DFT-r2SCAN predicts that the recoil ejection of H from the surface of (100) germanium substrate, originally bare with buckled dimers in a p(2×2) pattern, that has taken up 4.7 × 10¹⁴ HF/cm² (hydrogen at a depth of 0.16 Å from the slab's highest atom, attached through 1 H–Ge bond, recoiling perpendicularly outward, 0 K, 1.28 nm² cell) (remark: this method missed its lab check on differences between elements' cohesive energies) has a frozen-atom removal energy (to take neutral H far away with every atom frozen) of 3.28 eV.

HSE06 on r2SCAN geometries gives the recoil ejection of InCl from the surface of rearranged form of amorphous InGaZnO4 with OH, then modified (OH replaced by Cl: 3.4 per nm²) (kick along the outward normal to the group InCl as a whole, which has 4 In-O bonds to the surface and whose In lies 1.89 Å below the highest atom, 1.16 nm² cell at 0 K) (remark: not checked against measurements; a learned potential made the glass) a frozen-atom removal energy (to take neutral InCl far away with every atom frozen) of 8.10 eV.